First-principles data

At the EAM (force field) level, AgCu5 [P4/mmm] shows an elastic stiffness constant C44 of 70.36 GPa, a Poisson's ratio (Voigt–Reuss–Hill average) of 0.348, a polycrystalline P-wave velocity of 4.726 km/s, a transverse elastic wave velocity in the polycrystal of 2.282 km/s and an elastic Debye temperature θ_D of 326.7 K.

According to r2SCAN, Sr2Ag2CoO2S2 [I4/mmm] has an elastic stiffness constant C13 of 47.75 GPa, an elastic stiffness constant C33 of 94.37 GPa, an elastic stiffness constant C44 of 36.02 GPa, a maximum site-projected spin moment of 2.378 μB, a Poisson's ratio (Voigt–Reuss–Hill average) of 0.275 and a polycrystalline P-wave velocity of 4.818 km/s.